formula  symmetry  case  functional  ionization energy [eV]
Ba2MgAsSb(100) surface  Cmc21  slab thickness = 9.5 Å  BLYP  2.8